Calculated properties

amorphous SiO2 with 4.1 OH per nm², chlorotrimethylsilane adsorbed, 1.45 nm² cell
functional: r2SCAN+rVV10
remark: one patch of a glass that a learned potential made; the slab has a lower form
shortest distance from the molecule's Cl to the surface's H: 2.21 Å
largest Si-Cl bond stretch on adsorption: 3 %
total Bader charge of the adsorbed molecule: 0.06 e

amorphous Al2O3 with 7.2 OH per nm², MoCl5 adsorbed on a full inhibitor layer of trichloro(propyl)silane (bound by Si(nPr)Cl3 + H* → SiC3H7Cl2* + HCl; 2.7 per nm²), 1.11 nm² cell
functional: r2SCAN+rVV10
remark: one patch of a glass that a learned potential made; the slab has a lower form
shortest distance from the molecule's Cl to the surface's H: 2.47 Å
elevation of the precursor's Mo above the highest non-hydrogen atom of the undisturbed layer: -1.9 Å
total Bader charge of the adsorbed molecule: -0.01 e

amorphous MoO₃ surface bearing 4.1 OH groups per square nanometer, a model of the native oxide on Mo metal, HfCl4 adsorbed on a full inhibitor layer of butylphosphonic acid (bound by BuPO3H2 + OH* → PC4H10O3* + H2O; 3.4 per nm²), A = 1.46 nm² per cell
functional: r2SCAN+rVV10
remark: a structure isn't fully relaxed; one patch of a glass that a learned potential made
shortest distance from the molecule's Cl to the surface's H: 2.05 Å
shortest distance from the molecule's Hf to an inhibitor's O: 2.09 Å
elevation of the precursor's Hf above the highest non-hydrogen atom of the undisturbed layer: -1.8 Å
total Bader charge of the adsorbed molecule: -0.07 e

non-crystalline Si₃N₄ with 4.3 surface NH₂ and 4.3 surface NH per square nanometer, trichloro(cyclopentadienyl)hafnium adsorbed on a full inhibitor layer of acetic acid (bound by AcOH + NH2* → C2H3O2* + NH3; 4.3 per nm²), less one molecule per cell,, A = 1.16 nm² per cell
functional: r2SCAN+rVV10
remark: one patch of a glass that a learned potential made; the slab has a lower form
shortest distance from the molecule's Cl to the surface's H: 2.27 Å
shortest distance from the molecule's Hf to the surface's N: 2.42 Å
shortest distance from the molecule's Hf to an inhibitor's O: 2.19 Å
elevation of the precursor's Hf above the highest non-hydrogen atom of the undisturbed layer: -0.4 Å
total Bader charge of the adsorbed molecule: -0.09 e

OH-terminated amorphous HfO₂ (6.7 OH nm⁻²), HfCl4 adsorbed on a full inhibitor layer of ethanethiol (bound by EtSH + OH* → C2H5S* + H2O; 3.3 per nm²), A = 1.19 nm² per cell
functional: r2SCAN+rVV10
remark: one patch of a glass that a learned potential made
shortest distance from the molecule's Cl to the surface's H: 2.19 Å
shortest distance from the molecule's Hf to the surface's O: 2.50 Å
shortest distance from the molecule's Hf to an inhibitor's S: 2.61 Å
elevation of the precursor's Hf above the highest non-hydrogen atom of the undisturbed layer: -0.4 Å
total Bader charge of the adsorbed molecule: -0.16 e